Computed values

Al/Al(111), single adatom at an A-type step with alternating Al and Ag edge atoms by DFT (PBEsol) (remark: the same calculation in r2SCAN+rVV10 missed its lab check on barriers; the adatom is metastable, as it's lower once it enters or rearranges the surface; the added element's arrangement is assumed) → hopping barrier on the upper terrace 0.038 eV, hopping barrier along the step's foot 0.383 eV, barrier for descending the step by a hop, from its upper edge 0.270 eV, Ehrlich-Schwoebel barrier by a hop (descent saddle less terrace saddle) 0.232 eV, barrier for descending the step by exchange, from its upper edge 0.270 eV, Ehrlich-Schwoebel barrier by exchange (descent saddle less terrace saddle) 0.232 eV
isolated Zr adatom on Cu(111) at an A step (square microfacet) by r²SCAN+rVV10 (remark: this method missed its lab check on barriers; the adatom is metastable, as it's lower once it enters or rearranges the surface) → hopping barrier on the upper terrace 0.058 eV, hopping barrier along the step's foot 0.188 eV, barrier for descending the step by a hop, from its upper edge 1.091 eV, Ehrlich-Schwoebel barrier by a hop (descent saddle less terrace saddle) 1.033 eV, Ehrlich-Schwoebel barrier by exchange (descent saddle less terrace saddle) 0.246 eV